Calculated properties

[r2SCAN + SOC] alpha-RbN3 (space group I4/mcm), electron carriers: Seebeck coefficient at 900 K and a carrier concentration of 1e+18 cm⁻³ = -716 uV/K, Seebeck coefficient at 900 K and a carrier concentration of 1e+19 cm⁻³ = -518 uV/K, Seebeck coefficient at 900 K and a carrier concentration of 1e+20 cm⁻³ = -325 uV/K, Seebeck coefficient at 900 K and a carrier concentration of 1e+21 cm⁻³ = -160 uV/K